Calculated properties

Compound	Case	Theory	Remark	Result
monoclinic ZrO2	Pd at the Zr position, total magnetization (μB): 0 for q = 0, 1 for q = -1	HISS	such values missed their lab check	vertical emission energy for radiative capture of an electron by the defect in charge state 0 2.14 eV; vertical photoionisation energy for electron release from charge state -1 4.87 eV
c-Si	defect pair of a substitutional Ga atom and a substitutional B atom, total magnetization (μB): 1 for q = -1, 0 for q = -2	DD-r²SCAN	the pair isn't bound at some charges; such values missed their lab check	vertical emission energy for radiative capture of an electron by the defect in charge state -1 0.52 eV; vertical valence-band-to-defect transition energy, initial charge -1 0.63 eV
monoclinic Ga2O3	defect pair of an O vacancy and Be at the Ga position, Ga site with 6 O neighbours at a mean 2.00 Å and O site with 3 Ga neighbours at a mean 1.87 Å, magnetic moment 1 μ_B at q = 0 and 0 μ_B at q = -1, metastable configuration at q = 0	r2SCAN meta-GGA	one charge is never the lowest (negative U); such energies were too low in their lab check	vertical emission energy for radiative capture of an electron by the defect in charge state 0 0.24 eV; vertical photoionisation energy for electron release from charge state -1 2.60 eV
alpha-quartz SiO2	defect pair of a Si vacancy and Sn at the Si position, total magnetization (μB): 0 for q = 0, 1 for q = -1	HISS	a lower electronic state was found; the same atoms are lower as another defect; such values missed their lab check	vertical emission energy for radiative capture of an electron by the defect in charge state 0 1.85 eV; vertical valence-band-to-defect transition energy, initial charge 0 7.13 eV